Simulation summary

| Compound | Space group | Method | Result |
|---|---|---|---|
| Y4AsSe3 | P63/mmc | PBEsol | density 5.85 g/cm³; energy above competing phases 53 meV/atom; states at Fermi level 0.46 per eV per atom |
| bismuth arsenide (Bi₁₇As₂) | #12 | r2SCAN+rVV10 | density 9.66 g/cm³; energy above competing phases 58 meV/atom; cohesive energy 2.55 eV/atom; states at Fermi level 0.41 per eV per atom |
| CsNa8Br | Amm2 | optB86b-vdW | density 1.65 g/cm³; states at Fermi level 0.473 per eV per atom |
| W₃O₁₃P₂ | #14 | r2SCAN+rVV10 | density 5.50 g/cm³; energy above competing phases 8 meV/atom; cohesive energy 6.19 eV/atom; states at Fermi level 0.14 per eV per atom |
| L12 Au₃Pt | - | r2SCAN | density 19.30 g/cm³; energy above competing phases 31 meV/atom; cohesive energy 3.96 eV/atom; states at Fermi level 0.40 per eV per atom |
| LiNi6O7 | C2/m | r2SCAN | density 6.36 g/cm³; energy above competing phases 25 meV/atom; cohesive energy 4.78 eV/atom; states at Fermi level 0.66 per eV per atom |
| Li₂GeSe₃ | #9 | r2SCAN+rVV10 | density 3.84 g/cm³; energy above competing phases -3 meV/atom; cohesive energy 3.46 eV/atom |
| SiOF₆ | #8 | r2SCAN+rVV10 | density 2.38 g/cm³; energy above competing phases 38 meV/atom; cohesive energy 3.75 eV/atom |
| Hg-In-Pb compound Hg₂InPb | #123 | r2SCAN | density 11.26 g/cm³; cohesive energy 1.50 eV/atom; states at Fermi level 0.442 per eV per atom |
| ordered TaW₀.₅Mo₁.₅ | #99 | r2SCAN | density 14.12 g/cm³; energy above competing phases 5 meV/atom; cohesive energy 6.94 eV/atom; states at Fermi level 0.36 per eV per atom |
| Mn2WSi | Fm-3m | r2SCAN | density 11.25 g/cm³; energy above competing phases 127 meV/atom; cohesive energy 4.91 eV/atom; states at Fermi level 0.25 per eV per atom |
| rubidium silver scandium telluride (RbAg₃Sc₂Te₅) | #63 | r2SCAN | density 5.84 g/cm³; energy above competing phases 22 meV/atom; cohesive energy 3.51 eV/atom |
| barium calcium antimonide (Ba₂CaSb₂) | #122 | r2SCAN+rVV10 | density 4.67 g/cm³; energy above competing phases 67 meV/atom; cohesive energy 3.66 eV/atom |
| magnesium molybdenum nitride (Mg₂MoN₃) | #63 | r2SCAN | density 4.41 g/cm³; energy above competing phases 134 meV/atom; cohesive energy 4.79 eV/atom; states at Fermi level 0.16 per eV per atom |
| thorium beryllium boride (ThBeB₃) | #127 | r2SCAN | density 7.54 g/cm³; energy above competing phases 39 meV/atom; cohesive energy 6.15 eV/atom; states at Fermi level 0.16 per eV per atom |
| mercury arsenide (HgAs₂) | #96 | r2SCAN | density 7.35 g/cm³; cohesive energy 2.07 eV/atom |
| bismuth antimonide (BiSb₃) | #11 | r2SCAN | density 7.18 g/cm³; energy above competing phases 14 meV/atom; cohesive energy 2.47 eV/atom; states at Fermi level 0.077 per eV per atom |
| tantalum vanadium oxide (TaVO₄) | #88 | r2SCAN+U | density 7.35 g/cm³; energy above competing phases 8 meV/atom |
| Mo2Co | I4/mcm | r2SCAN | density 9.99 g/cm³; energy above competing phases 126 meV/atom; cohesive energy 5.20 eV/atom; states at Fermi level 0.91 per eV per atom |
| phosphorus trifluoride (PF₃) | #198 | r2SCAN+rVV10 | density 2.11 g/cm³; energy above competing phases 46 meV/atom; cohesive energy 4.03 eV/atom |
| Li-Mg-Ag compound LiMg₂Ag | #225 | r2SCAN | density 3.70 g/cm³; energy above competing phases -21 meV/atom; cohesive energy 2.16 eV/atom; states at Fermi level 0.32 per eV per atom |
| CdMg₂Li₆Si₃Te₁₂ | #82 | r2SCAN | density 4.06 g/cm³; energy above competing phases 2 meV/atom; cohesive energy 3.02 eV/atom |
| Ti-Nb-Zn compound TiNb₃Zn | #99 | r2SCAN | density 7.64 g/cm³; cohesive energy 5.16 eV/atom; states at Fermi level 1.021 per eV per atom |
| W₃Se₂S₄ | #164 | r2SCAN+D4 | density 8.11 g/cm³; energy above competing phases 12 meV/atom |